DFT results

amorphous In-Zn oxide (In:Zn = 1:3), O atom (bonded to 4 Zn; 3.29 Å from the defect) at an O vacancy holding two H (charge +2; as one H on metal and a hydroxyl; the missing O was bonded to 1 In and 3 Zn; nearest metals Zn at 1.9 Å, Zn at 1.9 Å, In at 2.4 Å, Zn at 2.5 Å and Zn at 3.0 Å) | r2SCAN (remark: not checked against measurements; a learned potential made the glass; without the cell's charged background, about 0.2 eV higher per unit of positive charge; with the core hole its sign may differ) | initial-state O 1s binding-energy shift (relative to its element's mean in the defect-free film): 0.38 eV | initial-state O 1s binding-energy shift (relative to the same atom without the defect): 0.11 eV
gaseous B(GeH3)Cl2, name: dichloro(germyl)borane | binary-encounter-Bethe (BEB) theory on Hartree-Fock orbitals with an ωB97M-V threshold (remark: not checked against measurements) | total electron-impact ionization cross section at 100 eV: 11.5 Å² | total electron-impact ionization cross section at 200 eV: 8.74 Å² | total electron-impact ionization cross section at 500 eV: 4.95 Å² | total electron-impact ionization cross section at 1000 eV: 2.96 Å²
krypton–barium neutral-atom pair in isolation, lowest electronic state found, spin-unrestricted | scalar-relativistic r²SCAN | expectation value of S² (0.8 Å apart): 0.00 | expectation value of S² (0.9 Å apart): 0.00 | expectation value of S² (1 Å apart): 0.00 | expectation value of S² (1.1 Å apart): 0.00 | expectation value of S² (1.2 Å apart): 2.01 | expectation value of S² (1.3 Å apart): 1.00
wz-GaN with a cation-site Gd concentration of 41.7%, stress-free, one quasi-random Ga28Gd20N48 cell, single domain | r2SCAN (remark: not checked against measurements) | elastic constant C11: 199 GPa | elastic constant C12: 110 GPa | elastic constant C13: 111 GPa | elastic constant C33: 196 GPa | elastic constant C44: 51 GPa
anatase titanium dioxide, Pt interstitial | r²SCAN with HSE06 band edges (remark: a lower state may be missing; spin-orbit coupling matters here, and is left out; less sure for a partly filled d or f shell; an unsure finite-size correction; the host's gap is unsure) | transition level above valence band (+4/+2): 1.81 eV | transition level below conduction band (+4/+2): 1.82 eV
free-standing wurtzite (P6_3mc) AlN(0001) slab with 6 cation layers, 2×2 cell, with 2 × (NH2⁻ added on the positive face and H⁺ added on the negative face) per 33 Å² cell | r²SCAN+rVV10 (remark: not checked against measurements) | change from the bulk in the spacing between cation layers 1 and 2 (counted from the polarization's positive face): -4.1 % | change from the bulk in the spacing between cation layers 2 and 3 (counted from the polarization's positive face): -1.1 % | change from the bulk in the spacing between cation layers 3 and 4 (counted from the polarization's positive face): -2.1 % | change from the bulk in the spacing between cation layers 4 and 5 (counted from the polarization's positive face): -1.9 % | change from the bulk in the spacing between cation layers 5 and 6 (counted from the polarization's positive face): -2.8 %
amorphous InGaZnO_x (In/Ga/Zn molar ratio 3/1/1), Ga atom (bonded to 4 O and 1 H; to 4 O without the defect; 1.85 Å from the defect) at interstitial H (charge -1; as H on metal; nearest metals In at 1.8 Å, Ga at 1.9 Å, In at 2.8 Å, In at 3.0 Å and In at 3.2 Å) | HSE06 on r²SCAN geometries (remark: such values missed their lab check; a learned potential made the glass; usually not the lowest form at this charge) | quadrupole coupling C_Q of ⁷¹Ga: -11.9 MHz
m-zirconia, Zr self-interstitial, charge +3, spin 1/2, about C1 symmetry, nucleus: O with 4 Zr at 2.04 to 2.33 Å, 4.31 Å from the atom with the most spin | DD-PBE0 on HSE06 geometries | isotropic ¹⁷O hyperfine coupling a: -0.94 MHz | axial ¹⁷O hyperfine coupling b (A∥ = a + 2b): -3.42 MHz | quadrupole coupling eQVzz/h of ¹⁷O: 1.30 MHz | net spin on the atom (in its Voronoi cell): 0.025 electrons
AlH(CH3)2* + TiF4* -> AlH(CH3)2F* + TiF3* on Al-terminated Al3Ti (110) | harmonic transition-state theory on r²SCAN+rVV10//rev-vdW-DF2 (remark: the same calculation in rev-vdW-DF2 missed its lab check on barriers; may include the slab's own magnetism) | log10 of the backward rate constant in s⁻¹ (300 °C, per site at unit coverages): 7.8
Hf-substituted perovskite SrTiO3 (1 Hf on Ti sites per 4 formula units), (111) film at +2% biaxial strain, space group P1, pseudocubic axes a ≤ b ≤ c, single domain at 0 K and fixed strain | PBEsol (remark: the same calculation in r2SCAN+rVV10 missed its lab check; for one orientation of the dopants; the cell is polar, so this may be a frozen ferroelectric's response; r2SCAN+rVV10 missed a lab check of how strain shifts anatase's soft mode; omits the quantum motion that keeps real SrTiO3 non-polar) | polarization induced by 1 MV/cm (normal to the film, in the softer sense): 7.13 μC/cm² | energy density stored at 1 MV/cm (normal to the film, in the softer sense): 3.65 J/cm³
bare Ru(0001), reaction C5H9O2* → C5H9O* + O* at a full inhibitor layer of pivalic acid (bound by tBuCOOH → C5H9O2* + ½ H2; 3.8 per nm²), 1.57 nm² cell | transition-state theory on optB88-vdW//r²SCAN+rVV10 (remark: r2SCAN+rVV10 missed its lab check on layers' densities and losses; faster ways of decomposing weren't searched; the loss may only thin the layer; the product can fall back, so it assumes a further step that takes 1 s; the products may lie far above their lowest places) | log10 of the net rate per site in s⁻¹, ignoring competing reactions (150 °C): -5.7 | log10 of the net rate per site in s⁻¹, ignoring competing reactions (250 °C): -4.6 | log10 of the net rate per site in s⁻¹, ignoring competing reactions (350 °C): -3.9 | log10 of the net rate per site in s⁻¹, ignoring competing reactions (450 °C): -3.3
interstitial Be impurity in hydrogenated silicon carbonitride dielectric (amorphous SiCN:H, [H] = 39 at.%), charge +2, Fermi level at mid-gap, mean over cells' lowest sites | PBEsol on r²SCAN geometries (remark: not checked against measurements; the glass is a bond-switching model; the glass settled further in some cells) | solution energy (against bulk Be): 1.66 eV | solution energy (against a free Be atom): -2.32 eV
perovskite SrTiO3 with 1 La for Sr and 1 Al for Ti in 4 formula units, lowest arrangement found, (111) film at -2% biaxial strain, space group P1, pseudocubic axes a ≤ b ≤ c | LDA (remark: not checked against measurements; for one orientation of the dopants; the cell is polar, so this may be a frozen ferroelectric's response; omits the quantum motion that keeps real SrTiO3 non-polar; includes local shifts around the defects) | ionic polarization from formal charges: 1.5 μC/cm²
(110) surface of molybdenum with a 2×1 superstructure of oxygen in threefold hollows at half-monolayer coverage, C atom (bonded to 3 H and Al, and to Mo of the surface) of intact adsorbed AlMe3, coverage 0.89 per nm² | r²SCAN+rVV10 (remark: at best metastable, as a reacted form is lower) | shortest bond length C-H: 1.09 Å | longest bond length C-H: 1.12 Å | bond length C-Al: 2.17 Å | bond length C-Mo (to the surface): 2.33 Å | height above the adsorbate-free surface's top heavy atom: 1.3 Å
gas-phase reaction SiH2Me2 + H2O → SiHMe2(OH) + H2 | ωB97M(2)//PBE0-D3(BJ) (remark: not checked against measurements; the barrier from the reactants' complex may be much higher) | activation enthalpy at 298 K (one step, from separated reactants): 153.7 kJ/mol
reaction cyclo[C(CH2CH3)CH2CH2CHCH]* → EtCpH* + H* on Rh(111), EtCpH: 1-ethylcyclopentadiene | rev-vdW-DF2 | C-H distance in the transition state (breaking bond): 1.35 Å | magnitude of the transition state's imaginary frequency (rigid slab): 414 cm-1 | net Bader charge on the adsorbate in the transition state: -0.10 e | zero-point correction to the forward barrier: -0.11 eV
copper–yttrium neutral-atom pair in isolation, lowest electronic state found, relative to the separate atoms | scalar-relativistic ωB97M-V (remark: not checked against measurements) | interaction energy (2 Å apart): 0.314 eV | interaction energy (2.2 Å apart): -0.985 eV
interstitial O at the coincidence interface of NiAl(110) with bcc Ta(110), one solute atom per 0.70 nm², matched at 2:3 surface cells, rotated by 0°, Ta strained by 0.1% and 0.1% | RPBE (remark: the same calculation in r2SCAN missed its lab check; an idealized interface, with no sites tried inside the Ta; the conductor would break within itself first) | Rice-Wang change in the work of separation per solute atom (negative if embrittling) (solute on the NiAl fracture surface): 0.90 eV
mono-H-terminated Si(111), one H per top-layer Si, etch step (*Si)GeF3 + HF(g) + H2O(g) → *SiH + GeF4(g) + H2O(g) (HF breaking the last Ge-Si back bond, with H2O as the proton's relay), 1.15 nm² cell | r²SCAN+rVV10 | Ge-F distance at the transition state (a bond that the reaction forms): 1.78 Å | O-H distance at the transition state (a bond that the reaction forms): 0.98 Å | Si-H distance at the transition state (a bond that the reaction forms): 1.82 Å | F-H distance at the transition state (a bond that the reaction breaks): 3.45 Å | O-H distance at the transition state (a bond that the reaction breaks): 1.34 Å | Ge-Si distance at the transition state (a bond that the reaction breaks): 2.59 Å
cubic SrTiO3 (space group Pm-3m), C on Ti's site, in the growth that favours it most, with chemical potentials relative to the elements of 0 eV for C and -4.99 eV for Ti | r²SCAN with HSE06 band edges (remark: not checked against measurements) | formation energy with Fermi level at valence band top (charge +4): -1.16 eV | formation energy with Fermi level at valence band top (charge +3): 0.00 eV | formation energy with Fermi level at valence band top (charge +2): 1.47 eV | formation energy with Fermi level at valence band top (charge 0): 2.64 eV | formation energy with Fermi level in mid gap: 2.64 eV
HCl on a-HfO2 with 6.7 F per nm², coverage 0.84 per nm², reacted: split into Cl (on Hf) and H (on O), 1 Cl-H bond opened | r²SCAN+rVV10 (remark: not checked against measurements; one small patch, and a learned potential made the glass; the surface is metastable, as it has a lower form; other products may be lower) | reactive adsorption energy from the gas (negative if exothermic): -1.43 eV
Cu2O(100) with a bridging OH density of 5.6 nm⁻², as a model of the native oxide on Cu, reaction O-[C6H11]* + Hf(NMe2)4 → O-Hf(NMe2)3* + [C6H11]NMe2 (Hf(NMe2)4 = tetrakis(dimethylamido)hafnium) at a full inhibitor layer of 3-hexyne (bound by hexyne + H* → C6H11*; 2.8 per nm²), less one molecule per cell,, 1.43 nm² cell | r²SCAN+rVV10 (remark: an unconfirmed saddle) | reacting C-N distance at the transition state: 1.35 Å | reacting Hf-O distance at the transition state: 1.92 Å | reacting C-O distance at the transition state: 2.01 Å | reacting Hf-N distance at the transition state: 3.27 Å
amorphous InGaZnO_x (In/Ga/Zn molar ratio 4/2/3), O atom (bonded to 1 In, 1 Ga and 1 Zn; 2.67 Å from the defect) at interstitial H (charge -1; as H on metal; nearest metals Zn at 1.7 Å, Zn at 1.8 Å, In at 2.4 Å, In at 3.2 Å and Ga at 3.2 Å) | r2SCAN (remark: not checked against measurements; a learned potential made the glass; usually not the lowest form at this charge; includes a lasting rearrangement of the glass; without the cell's charged background, about 0.2 eV higher per unit of positive charge; with the core hole its sign may differ) | initial-state O 1s binding-energy shift (relative to its element's mean in the defect-free film): 0.01 eV | initial-state O 1s binding-energy shift (relative to the same atom without the defect): -0.14 eV
interstitial H near the interface of amorphous SiO2 on amorphous InGaZnO4, 5.7 Å into the amorphous SiO2 from interface 1, bonded to 1 O at charge +1, bonded to 1 Si at charge -1 | HSE06 (remark: one site in one model; includes a wider rearrangement of the stack; its depth differs with its charge; this method missed its lab check) | effective correlation energy U (charge 0): -2.47 eV